Task: estimate the optB86b-vdW result for TlGaBi₂ (space group No. 123) ((001) plane strained biaxially by +1%) (remark: doubtful).
Answer: density of states within about 0.2 eV of the Fermi level 0.441 states/eV per atom and mean Fermi velocity 6.289 10⁵ m/s

Q: What does GGA-PBEsol give for Co₃InPbS₂ (space group No. 166) ((0001) plane strained biaxially by -3%)?
A: The energy relative to the unstrained cell is 25.14 meV/atom and the mean in-plane stress, positive in tension is -9.091 GPa.

Task: estimate the HSEsol result for ordered Hf₀.₇₅Ti₀.₂₅S₂ (space group No. 115).
Answer: theoretical band gap 1.17 eV

Q: What does r²SCAN give for In2GaSb3 (space group Cc)?
A: The volume is 33.0 Å³ per atom.

Task: estimate the GGA-PBEsol result for ordered Mg₀.₅Zn₀.₅O (space group No. 156) ((0001) plane strained biaxially by +1%).
Answer: electron effective mass 0.24 electron masses

Task: estimate the AM05 result for Ti₃Pd₃GeSi₂ (space group No. 189).
Answer: volume 14.8 Å³ per atom

Q: What does r²SCAN give for TaSi₂C₃ (space group No. 156)?
A: The density of states within about 0.2 eV of the Fermi level is 0.341 states/eV per atom.

Task: estimate the PBE+D3(BJ) result for SnMoSe₄ (space group No. 187).
Answer: resistivity times mean free path, ρλ (along c) 180.8 10⁻¹⁶ Ω m²